First-principles data

cubic Sr3MgP (Pm-3m), Sb_P, 1 in every 8 substituted by r²SCAN+SOC → density of states within about 0.4 eV of the Fermi level 0.816 states/eV per atom
Ti3Pd5 (P4/mmm), Cd substituting for Ti (next to 10 Pd and 4 Ti), 1 in 12 by PBEsol → density of states within about 0.4 eV of the Fermi level 0.793 states/eV per atom
Ta3Nb4N7 (I4/mmm) by PBEsol → density of states within about 0.4 eV of the Fermi level 0.439 states/eV per atom, shear modulus (Hill average) 124.6 GPa, Young's modulus (Hill average) 333.3 GPa, elastic constant C11 504.0 GPa, elastic constant C12 353.9 GPa, elastic constant C13 189.2 GPa
orthorhombic Mo2VReTe8 (Pmm2) by r2SCAN → density of states within about 0.4 eV of the Fermi level 0.307 states/eV per atom, spin polarisation near the Fermi level -2.02 %, largest spin moment on one atom 1.282 μB
rhombohedral BaB2VO6 (R-3), Al_B, 1 in every 8 substituted by PBEsol → density of states within about 0.4 eV of the Fermi level 0.312 states/eV per atom, spin polarisation near the Fermi level 98.33 %, net spin moment of the cell 4 μB, largest spin moment on one atom 1.117 μB
trigonal BaPtBiO6 (P312), neutral Cu_i, 27-atom simulation cell by r²SCAN+D3(BJ)-ATM → density of states within about 0.4 eV of the Fermi level 0.252 states/eV per atom
Mo6C2AsP (Amm2) by r2SCAN → density of states within about 0.4 eV of the Fermi level 0.675 states/eV per atom
hexagonal CaPt3B (P-6m2) by HSE06 → density of states within about 0.4 eV of the Fermi level 0.142 states/eV per atom
fcc Co, Hf_Co, 1 in every 27 substituted by WC → density of states within about 0.4 eV of the Fermi level 1.206 states/eV per atom, spin polarisation near the Fermi level -60.84 %, net spin moment of the cell 39.23 μB, largest spin moment on one atom 1.648 μB
monoclinic Zr4GeP2 (P2_1/m), neutral v_P, 28-atom simulation cell by PBEsol → density of states within about 0.4 eV of the Fermi level 0.564 states/eV per atom
tetragonal Cu2ZnAlSe4 (I-42m), Cd_Al, 1 in every 4 substituted by LDA → density of states within about 0.4 eV of the Fermi level 0.511 states/eV per atom
monoclinic La4As3Se (P2/c), neutral v_As (site 2 of 3), 32-atom simulation cell by HSE06 → density of states within about 0.4 eV of the Fermi level 0.289 states/eV per atom
monoclinic Fe2Hf3Si4 (C2/m) by HISS → density of states within about 0.4 eV of the Fermi level 0.268 states/eV per atom
tetragonal Ti8RuIr15Al8 (I-4m2) by SOGGA → density of states within about 0.4 eV of the Fermi level 0.285 states/eV per atom
ZrNb3C3 (R3m), Ti substituting for Zr, 1 in 4 by vdW-DF-C09 → density of states within about 0.4 eV of the Fermi level 0.565 states/eV per atom
tetragonal ScTe (P4/nmm) by HSE06 → density of states within about 0.4 eV of the Fermi level 0.513 states/eV per atom
monoclinic K2IrBr6 (C2/m) by r2SCAN → density of states within about 0.4 eV of the Fermi level 0.537 states/eV per atom, spin polarisation near the Fermi level -47.97 %, largest spin moment on one atom 0.560 μB
FePt6Ni5 (Cmmm) by r2SCAN → density of states within about 0.4 eV of the Fermi level 0.874 states/eV per atom, spin polarisation near the Fermi level -57.04 %, largest spin moment on one atom 3.426 μB
hexagonal V2NAs (P6_3/mmc), Sn_V, 1 in every 16 substituted by r2SCAN → density of states within about 0.4 eV of the Fermi level 0.768 states/eV per atom
tetragonal Zr2PdNiCu2Ga2 (P-4m2), Zn_Ga, 1 in every 8 substituted by HSE06 → density of states within about 0.4 eV of the Fermi level 0.337 states/eV per atom
HfTe3 (P-1) by HSE06+D3(BJ) → density of states within about 0.4 eV of the Fermi level 0.248 states/eV per atom
hexagonal Nb5Pt3O (P6_3/mcm), neutral v_O, 36-atom simulation cell by LDA → density of states within about 0.4 eV of the Fermi level 0.754 states/eV per atom
Ge4SiC (I-4m2), neutral C vacancy, 30-atom cell by MVS → density of states within about 0.4 eV of the Fermi level 0.191 states/eV per atom
tetragonal Sr2ZrAlO6 (I4/mmm), N_O, 1 in every 18 substituted by HSE06 → density of states within about 0.4 eV of the Fermi level 0.140 states/eV per atom
monoclinic Zr3InC (C2/m) by PBEsol → density of states within about 0.4 eV of the Fermi level 0.555 states/eV per atom
BaRhAl6 (P4/mmm), neutral Rh interstitial, 32-atom cell by r2SCAN → density of states within about 0.4 eV of the Fermi level 0.375 states/eV per atom
orthorhombic Ti2TaMoCo8 (Pmm2), Mg_Ti (next to 12 Co, 2 Ta and 2 Ti), 1 in every 4 substituted by PBEsol → density of states within about 0.4 eV of the Fermi level 1.462 states/eV per atom, spin polarisation near the Fermi level -14.07 %, net spin moment of the cell 7.457 μB, largest spin moment on one atom 0.582 μB
orthorhombic W3MoSi8 (Cmmm), neutral O_i, 24-atom simulation cell by r2SCAN → density of states within about 0.4 eV of the Fermi level 0.141 states/eV per atom
TaNbMo2S8 (Pmm2), Fe substituting for Nb, 1 in 4 by rVV10 → density of states within about 0.4 eV of the Fermi level 0.271 states/eV per atom
A15 Cr3Si, In_Cr, 1 in every 24 substituted by r2SCAN → density of states within about 0.4 eV of the Fermi level 0.699 states/eV per atom
Sr3Ti2O6 (I4/mmm) by HSE12s+SOC → density of states within about 0.4 eV of the Fermi level 0.140 states/eV per atom
trigonal ZrTi4NbN6 (P3m1), neutral v_Nb, 48-atom simulation cell by GAM → density of states within about 0.4 eV of the Fermi level 0.411 states/eV per atom